CoMg5O6 (C2/m) by r2SCAN+U and HSE06 => highest infrared-active longitudinal optical mode frequency 700 1/cm
IrPS (P2_13) by r²SCAN => highest infrared-active longitudinal optical mode frequency 475 1/cm
praseodymium diarsenide (P2_1/c) by r²SCAN => highest infrared-active longitudinal optical mode frequency 231 1/cm
Co5FeS8 (F-43m) by r2SCAN+U and HSE06 => highest infrared-active longitudinal optical mode frequency 405 1/cm